* BaGeMgO4 (I-4, No. 82), compare: mixture: BEEF-vdW against the same mixture BEEF-vdW energy relative to the mixture of competing phases 78 meV atom⁻¹